DFT results

compound, symmetry, case, experimental value, method, remark, result
Li₄TiNi₃O₈, "C2/m, monoclinic", -, -, PBE+U, -, net moment 0.25 μB per atom
scandium(III) oxide, "R-3c, rhombohedral", P = 2 GPa, -, GGA-PBEsol, doubtful, hole mass (harmonic mean over directions) 1.328 m_e
lanthanum orthotantalate, "P-4m2, tetragonal", at the lattice parameters of LuTaO₄, -, GGA-PBE, -, hole mass (harmonic mean over directions) 1.184 m_e
Sc4InN5, C2/m, -1% biaxial strain in the (001) plane, -, r²SCAN, -, volume 11.6 Å³ per atom
HgZnSe₂, "P3m1, trigonal", -, -, GGA-PBEsol, -, volume 25.6 Å³ per atom
Zn₇S₄Se₃, "R3m, rhombohedral", (0001)-plane biaxial strain: -1.2%, -, Stillinger-Weber (force field), -, "energy relative to the unstrained cell 2.585 meV/atom; mean in-plane stress, positive in tension -1.671 GPa"
Ca₂BiTaO₆, "P4/mmm, tetragonal", -, -, DFT-LDA, -, energy of formation -2.48 eV per atom
Cd2PI, R3m, +1.5% biaxial strain in the (0001) plane, -, mBJ, -, calculated smallest direct gap 0.975 eV
Ba₂ZrTiO₆, "P4mm, tetragonal", relaxed from the Cm phase, -, GGA-PBEsol, -, lowest optical phonon at the zone centre (negative if imaginary) 90.00 cm⁻¹; mean electronic relative permittivity 5.364; long-wavelength refractive index (mean over directions) 2.316; birefringence (extraordinary less ordinary index) -0.089
Si5C4Ge, Imm2, -0.75% biaxial strain in the (001) plane, -, r²SCAN, -, lattice constant a 3.135 Å; lattice constant b 16.30 Å; lattice constant c 4.618 Å; density 3.674 g/cm³; mean distance to the nearest neighbour 1.937 Å; shortest distance from Ge to its first shell of neighbours 2.270 Å
LaBiFe2O6, R3, -, -, PET-OMat-S (machine-learned potential), -, shear modulus (Hill average) 62.43 GPa; Young's modulus (Hill average) 159.6 GPa; elastic constant C11 247.1 GPa; elastic constant C12 116.2 GPa; elastic constant C13 61.88 GPa; elastic constant C33 155.8 GPa
MgPbSe₂, "P3m1, trigonal", -, -, GLLB-SC, -, mean electron mass 0.46 electron masses
WZ indium monoarsenide, -, -, "InAs (F-43m): Young's modulus 74 GPa; InAs (zincblende, F-43m): shear modulus 31.4 GPa (isotropic polycrystal average)", PET-OMat-S (machine-learned potential), -, shear modulus (Hill average) 24.91 GPa; Young's modulus (Hill average) 63.61 GPa; elastic constant C11 82.54 GPa; elastic constant C12 35.03 GPa; elastic constant C13 23.41 GPa; elastic constant C33 98.27 GPa
SnPb2Ge3, I-4m2, -, -, GGA-PBE, -, density of states within about 0.2 eV of the Fermi level 0.129 states/eV per atom; shear modulus (Hill average) 21.49 GPa; Young's modulus (Hill average) 54.37 GPa; elastic constant C11 71.09 GPa; elastic constant C12 16.35 GPa; elastic constant C13 28.60 GPa
Co₂PtNi, "Cmmm, orthorhombic", -1.5% strain applied along the [001] axis, -, GGA-PBEsol, -, "density of states within about 0.2 eV of the Fermi level 1.078 states/eV per atom; mean Fermi velocity 3.273 10⁵ m/s; spin polarisation near the Fermi level -65.82 %; largest spin moment on one atom 1.683 μB; energy relative to the unstrained cell 3.318 meV/atom; uniaxial stress, positive in tension -6.264 GPa"
rock salt zirconium(III) nitride, "Fm-3m, cubic", -, -, rev-vdW-DF2, without LO-TO splitting, top optical phonon 494 cm⁻¹
K₂Sb₂Al₂O₇, "P-3m1, trigonal", applied [1-100]–[0001] shear of +1.2%, -, r2SCAN+D3(BJ)-ATM, without LO-TO splitting, top optical phonon 1012 cm⁻¹
Sc₈InGaN₁₀, "P-1, triclinic", -, -, GGA-PBE, -, energy of formation -1.47 eV per atom
Cd₂HgS₃, "Imm2, orthorhombic", (001)-plane biaxial strain: -1.5%, -, MACE-MPA-0+D3(BJ) (machine-learned potential), -, volume 25.4 Å³ per atom
NbOsO₄, "Cmmm, orthorhombic", -, -, BLYP, -, calculated band gap 0.00 eV
Ti₃Ru₂Al₃, "Pmm2, orthorhombic", +0.8% strain applied along the [100] axis, -, GGA-PBEsol, -, net moment 0.06 μB per atom
Sn₂SSe₃, "C2/m, monoclinic", (100)-plane biaxial strain: +2%, -, PBE+D3(BJ), -, longest distance from Se to its first shell of neighbours 2.758 Å; strain normal to the (100) plane -2.449 %
PtNi₃GeSi₃, "Pm, monoclinic", -3% strain applied along the [001] axis, -, r²SCAN, -, volume 12.9 Å³ per atom
cadmium gallium oxide, "I-4, tetragonal", -, CdGa2O4 (cubic): formation enthalpy -1355.6 kJ/mol (298 K), r²SCAN, -, energy of formation -1.79 eV per atom